1. wurtzite gallium mononitride [P6$_{3}$mc, No. 186], F on the N site complexed with P on the N site, charge +1, spin 1/2, about C1 symmetry, nucleus: Ga with 3 N at 1.94 Å and 1 P at 2.25 Å, 3.6 Å from the atom with the most spin: r2SCAN on HSE06 geometries (remark: this charge is never the stable one; the isotropic part lacks core polarization; in a test radical the isotropic part was over 25% off the all-electron value) ⁶⁹Ga isotropic hyperfine coupling 43.3 MHz, b(⁶⁹Ga) (axial hf term, A∥ = a + 2b) 2.72 MHz